Task: estimate the r2SCAN+rVV10 on rev-vdW-DF2 geometries result for an ordered monolayer of the thiol C6HF5S (R-SH → RS* + H*, R = pentafluorophenyl, H* on a surface anion) on unmodified HfO2(-111) in the monoclinic phase (3.44 molecules per nm², 3 per cell) (remark: not checked against measurements).
Answer: reaction energy per molecule (from the uncoated surface and the gas, negative if favourable) -1.93 eV

Task: estimate the optB88-vdW on rev-vdW-DF2 geometries result for an ordered monolayer of the thiol C11H24OS (R-SH → RS* + ½ H2, R = 11-hydroxyundecyl) on bare Cu(100) substrate (5.26 molecules per nm², 2 per cell) (remark: not checked against measurements; without the metal adatoms that real thiolates bind).
Answer: reaction energy per molecule (from the uncoated surface and the gas, negative if favourable) -2.73 eV

Task: estimate the optB88-vdW on rev-vdW-DF2 geometries result for an ordered monolayer of the carboxylic acid C12H24O2 (R-COOH → RCOO* + H*, R = undecyl, H* on a surface anion) on bare anatase TiO2(101) (5.17 molecules per nm², 2 per cell) (remark: not checked against measurements).
Answer: reaction energy per molecule (from the uncoated surface and the gas, negative if favourable) -2.59 eV

Q: What does rev-vdW-DF2 give for an ordered monolayer of the phosphonic acid C12H24F3O3P (R-PO(OH)2 → RPO3H* + ½ H2, R = 12,12,12-trifluorododecyl) on bare Mo(110) substrate (4.77 molecules per nm², 1 per cell) (remark: not checked against measurements)?
A: The reaction energy per molecule (from the uncoated surface and the gas, negative if favourable) is -3.80 eV, the reaction energy per area (from the uncoated surface and the gas, negative if favourable) is -18.1 eV/nm² and the work function of the uncoated surface is 4.83 eV.

Q: What does rev-vdW-DF2 give for an ordered monolayer of the alcohol C18H38O (R-OH → RO* + ½ H2, R = octadecyl) on bare W(110) substrate (4.04 molecules per nm², 2 per cell) (remark: not checked against measurements)?
A: The reaction energy per molecule (from the uncoated surface and the gas, negative if favourable) is -3.01 eV, the reaction energy per area (from the uncoated surface and the gas, negative if favourable) is -12.2 eV/nm² and the work function of the uncoated surface is 5.09 eV.

Task: estimate the optB88-vdW on rev-vdW-DF2 geometries result for an ordered monolayer of the thiol C2H6S (R-SH → RS* + H*, R = ethyl, H* on a surface anion) on clean α-Al2O3(0001) surface (5.11 molecules per nm², 1 per cell) (remark: not checked against measurements).
Answer: reaction energy per molecule (from the uncoated surface and the gas, negative if favourable) -1.68 eV

Q: What does BEEF-vdW on rev-vdW-DF2 geometries give for an ordered monolayer of the carboxylic acid C5H10O2 (R-COOH → RCOO* + H*, R = butyl, H* on a surface anion) on unmodified WO3(001) in the monoclinic phase (1.84 molecules per nm², 1 per cell) (remark: not checked against measurements; protons moved, so the layer isn't quite the equation's product)?
A: The reaction energy per molecule (from the uncoated surface and the gas, negative if favourable) is -1.12 eV.

Task: estimate the r2SCAN+rVV10 on rev-vdW-DF2 geometries result for an ordered monolayer of the alkyne C8H6 (R-C≡CH → RCC* + ½ H2, R = phenyl) on bare Ru(0001) substrate (3.17 molecules per nm², 1 per cell) (remark: not checked against measurements).
Answer: reaction energy per molecule (from the uncoated surface and the gas, negative if favourable) -3.13 eV and work function of the uncoated surface 5.17 eV

Task: estimate the BEEF-vdW on rev-vdW-DF2 geometries result for an ordered monolayer of the thiol C11H25NS (R-SH → RS* + H*, R = 11-aminoundecyl, H* on a surface anion) on pristine Cu2O(111) (4.84 molecules per nm², 3 per cell) (remark: not checked against measurements; a non-stoichiometric surface may be more stable; the molecules pull a cation off the surface, and may etch it).
Answer: reaction energy per molecule (from the uncoated surface and the gas, negative if favourable) -2.19 eV

Task: estimate the rev-vdW-DF2 result for an ordered monolayer of the thiol C6H6S (R-SH → RS* + ½ H2, R = phenyl) on bare Ag(111) substrate (3.47 molecules per nm², 1 per cell) (remark: not checked against measurements; without the metal adatoms that real thiolates bind).
Answer: reaction energy per molecule (from the uncoated surface and the gas, negative if favourable) -1.00 eV and reaction energy per area (from the uncoated surface and the gas, negative if favourable) -3.5 eV/nm²

Task: estimate the optB88-vdW on rev-vdW-DF2 geometries result for an ordered monolayer of the carboxylic acid C3H6O2 (R-COOH → RCOO* + ½ H2, R = ethyl) on pristine TiN(100) (3.2 molecules per nm², 2 per cell) (remark: not checked against measurements).
Answer: reaction energy per molecule (from the uncoated surface and the gas, negative if favourable) -2.57 eV